Simulation summary

crystal; space group; method; result
Re2SeTe3; P-1; rVV10; "hole mass (harmonic mean over directions) 0.615 m_e; shear modulus (Hill average) 26.22 GPa; Young's modulus (Hill average) 66.14 GPa; Poisson's ratio (Hill average) 0.261"
ordered AuBr0.5I0.5; P42cm; HISS; "theoretical smallest direct gap 2.819 eV; hole mass (harmonic mean over directions) 0.527 m_e"